Computed values

When LiUO<sub>5</sub>B [P-1] is calculated with r²SCAN+rVV10, the min. optical phonon freq. is 78 cm⁻¹, the highest Γ-point phonon frequency including LO–TO splitting is 1484 cm⁻¹, the total bandwidth of hyperbolic dispersion is 623 cm⁻¹ and the wavenumber of the lowest infrared-active vibration is 219 cm⁻¹.
When NiLuAs [F-43m] is calculated with r²SCAN+rVV10, the min. optical phonon freq. is 183 cm⁻¹ and the highest Γ-point phonon frequency including LO–TO splitting is 214 cm⁻¹.
We ran r²SCAN+rVV10 on Lu<sub>2</sub>AsO<sub>4</sub>N<sub>3</sub> [P-1] and found that its min. optical phonon freq. is 57 cm⁻¹, its highest Γ-point phonon frequency including LO–TO splitting is 2293 cm⁻¹, its total bandwidth of hyperbolic dispersion is 543 cm⁻¹ and its wavenumber of the lowest infrared-active vibration is 81 cm⁻¹.
When Ba<sub>3</sub>I<sub>5</sub>Cl [Amm2] is calculated with r²SCAN+rVV10, the min. optical phonon freq. is -33 cm⁻¹ and the maximum phonon frequency ω<sub>max</sub> is 146 cm⁻¹.
We ran r²SCAN+rVV10 on PtBa<sub>4</sub>Se<sub>3</sub> [R-3m] and found that its min. optical phonon freq. is 44 cm⁻¹ and its highest Γ-point phonon frequency including LO–TO splitting is 176 cm⁻¹.
We ran r²SCAN+rVV10 on Ba<sub>2</sub>SeCl<sub>2</sub> [I4/mmm] and found that its min. optical phonon freq. is 45 cm⁻¹ and its maximum phonon frequency ω<sub>max</sub> is 212 cm⁻¹.
We ran r²SCAN+rVV10 on alpha-GeSe [Pnma] and found that its min. optical phonon freq. is 35 cm⁻¹ and its highest Γ-point phonon frequency including LO–TO splitting is 236 cm⁻¹.
When ZrCu<sub>2</sub>SI<sub>4</sub> [I4/m] is calculated with r²SCAN+rVV10, the min. optical phonon freq. is -65 cm⁻¹ and the highest Γ-point phonon frequency including LO–TO splitting is 358 cm⁻¹.
We ran r²SCAN+rVV10 on NbTaO<sub>2</sub>Cl<sub>4</sub> [P-1] and found that its min. optical phonon freq. is 45 cm⁻¹ and its highest Γ-point phonon frequency including LO–TO splitting is 946 cm⁻¹.
When MgKBr<sub>3</sub> [Cmcm] is calculated with r²SCAN+rVV10, the min. optical phonon freq. is 59 cm⁻¹, the highest Γ-point phonon frequency including LO–TO splitting is 297 cm⁻¹ and the total bandwidth of hyperbolic dispersion is 148 cm⁻¹.
When LiICl<sub>4</sub> [P-1] is calculated with r²SCAN+D4, the min. optical phonon freq. is 71 cm⁻¹, the highest Γ-point phonon frequency including LO–TO splitting is 383 cm⁻¹, the total bandwidth of hyperbolic dispersion is 266 cm⁻¹ and the wavenumber of the lowest infrared-active vibration is 71 cm⁻¹.
We ran r²SCAN+rVV10 on Ti<sub>3</sub>KO<sub>5</sub>N [Cmcm] and found that its min. optical phonon freq. is 51 cm⁻¹, its highest Γ-point phonon frequency including LO–TO splitting is 807 cm⁻¹, its total bandwidth of hyperbolic dispersion is 503 cm⁻¹ and its wavenumber of the lowest infrared-active vibration is 51 cm⁻¹.
When Li<sub>2</sub>ZrC<sub>3</sub>N<sub>6</sub> [R-3c] is calculated with r²SCAN+D4, the min. optical phonon freq. is -17 cm⁻¹ and the highest Γ-point phonon frequency including LO–TO splitting is 2283 cm⁻¹.
When PdK<sub>2</sub>Se<sub>2</sub> [Immm] is calculated with r²SCAN+rVV10, the min. optical phonon freq. is 66 cm⁻¹ and the highest Γ-point phonon frequency including LO–TO splitting is 248 cm⁻¹.
We ran r²SCAN+rVV10 on ZnAgTlTe<sub>2</sub> [I-4m2] and found that its min. optical phonon freq. is -22 cm⁻¹ and its highest Γ-point phonon frequency including LO–TO splitting is 169 cm⁻¹.
We ran DFT (r2SCAN) on NbAgO<sub>3</sub> [Pnma] and found that its min. optical phonon freq. is -42 cm⁻¹.
We ran r²SCAN+rVV10 on NH<sub>4</sub>NaI<sub>2</sub> [P-42m] and found that its min. optical phonon freq. is 25 cm⁻¹, its highest Γ-point phonon frequency including LO–TO splitting is 3283 cm⁻¹ and its frequency of Na vibrating in phase with its periodic images is 86 cm⁻¹.
When h-BN [P6<sub>3</sub>/mmc] is calculated with r²SCAN+rVV10, the min. optical phonon freq. is 53 cm⁻¹, the highest Γ-point phonon frequency including LO–TO splitting is 1623 cm⁻¹ and the total bandwidth of hyperbolic dispersion is 323 cm⁻¹.
We ran r²SCAN+rVV10 on Ti2CO2 [P-3m1] and found that its min. optical phonon freq. is 134 cm⁻¹, its highest Γ-point phonon frequency including LO–TO splitting is 780 cm⁻¹ and its total bandwidth of hyperbolic dispersion is 352 cm⁻¹.
When TaNa<sub>3</sub>Te<sub>4</sub> [I-43m] is calculated with r²SCAN+rVV10, the min. optical phonon freq. is 61 cm⁻¹, the highest Γ-point phonon frequency including LO–TO splitting is 222 cm⁻¹ and the frequency of Na vibrating in phase with its periodic images is 109 cm⁻¹.
We ran r²SCAN+rVV10 on HfCl<sub>4</sub> [P2/c] and found that its min. optical phonon freq. is 43 cm⁻¹ and its highest Γ-point phonon frequency including LO–TO splitting is 399 cm⁻¹.
We ran r²SCAN+rVV10 on B2SO6 [C2] and found that its min. optical phonon freq. is 49 cm⁻¹, its highest Γ-point phonon frequency including LO–TO splitting is 1566 cm⁻¹, its total bandwidth of hyperbolic dispersion is 646 cm⁻¹ and its wavenumber of the lowest infrared-active vibration is 545 cm⁻¹.
We ran r²SCAN+rVV10 on Pb<sub>2</sub>K<sub>2</sub>O<sub>3</sub> [I2<sub>1</sub>3] and found that its min. optical phonon freq. is 57 cm⁻¹, its highest Γ-point phonon frequency including LO–TO splitting is 622 cm⁻¹ and its frequency of K vibrating in phase with its periodic images is 142 cm⁻¹.
When HfS<sub>2</sub> [Pa-3] is calculated with r²SCAN+rVV10, the min. optical phonon freq. is -72 cm⁻¹ and the highest Γ-point phonon frequency including LO–TO splitting is 360 cm⁻¹.
When MgNbC2O5 [P-1] is calculated with r²SCAN+rVV10, the min. optical phonon freq. is 91 cm⁻¹, the highest Γ-point phonon frequency including LO–TO splitting is 1839 cm⁻¹, the total bandwidth of hyperbolic dispersion is 697 cm⁻¹ and the wavenumber of the lowest infrared-active vibration is 91 cm⁻¹.
When VO<sub>2</sub>F [Cc] is calculated with r²SCAN+rVV10, the min. optical phonon freq. is 111 cm⁻¹ and the highest Γ-point phonon frequency including LO–TO splitting is 1025 cm⁻¹.
We ran r²SCAN+rVV10 on MgTaC2O5 [C2/m] and found that its min. optical phonon freq. is 58 cm⁻¹, its highest Γ-point phonon frequency including LO–TO splitting is 1863 cm⁻¹, its total bandwidth of hyperbolic dispersion is 687 cm⁻¹ and its wavenumber of the lowest infrared-active vibration is 85 cm⁻¹.
We ran r²SCAN+D4 on ZrCl<sub>4</sub> [Fdd2] and found that its min. optical phonon freq. is 57 cm⁻¹, its highest Γ-point phonon frequency including LO–TO splitting is 429 cm⁻¹, its total bandwidth of hyperbolic dispersion is 159 cm⁻¹ and its wavenumber of the lowest infrared-active vibration is 75 cm⁻¹.
We ran r²SCAN+rVV10 on Na2TlAlTe4 [I-42m] and found that its min. optical phonon freq. is 43 cm⁻¹ and its highest Γ-point phonon frequency including LO–TO splitting is 319 cm⁻¹.
We ran r²SCAN+rVV10 on PdScAs [F-43m] and found that its min. optical phonon freq. is 181 cm⁻¹ and its highest Γ-point phonon frequency including LO–TO splitting is 254 cm⁻¹.
We ran r²SCAN+rVV10 on HfCs<sub>2</sub>F<sub>6</sub> [P-3m1] and found that its min. optical phonon freq. is 64 cm⁻¹ and its highest Γ-point phonon frequency including LO–TO splitting is 586 cm⁻¹.
We ran r²SCAN+rVV10 on CsCdScSe3 [Cmcm] and found that its min. optical phonon freq. is 41 cm⁻¹, its highest Γ-point phonon frequency including LO–TO splitting is 265 cm⁻¹, its total bandwidth of hyperbolic dispersion is 171 cm⁻¹ and its wavenumber of the lowest infrared-active vibration is 46 cm⁻¹.